Computed values

[r2SCAN] silicon, substitutional manganese, neutral, 3 unpaired electrons (remark: rough, as its electronic state depends on the k-points; sensitive to a small gap between the defect's levels): stretching force constant between Mn and Si (the nearest Si) = 7.7 eV/Å², stretching force constant between Mn and Si (the 2nd to 4th nearest Si) = 5.9 eV/Å²
[RPBE//rev-vdW-DF2] adsorbed layer of OH on Si-terminated Mo3Si(110), 1.35 nm² cell (remark: not checked against measurements; the surface itself rearranges): mean formation energy per adsorbate (11.8 per nm², against H2O(g) and H2(g)) = -0.39 eV, mean formation energy per adsorbate (14.8 per nm², against H2O(g) and H2(g)) = -0.24 eV, mean formation energy per adsorbate (20.7 per nm², against H2O(g) and H2(g)) = -0.05 eV